Calculated properties

| compound | symmetry | system | theory | local magnetic moment on Mn [μ_B] | local magnetic moment on S [μ_B] |
|---|---|---|---|---|---|
| cubic copper | Fm-3m | Mn-S pair (Mn on Cu's site and S on Cu's site), 108-site supercell, 4.43 Å apart, on lattice sites 4.37 Å apart, sharing 2 host neighbours | DFT-r2SCAN | 3.92 | 0.00 |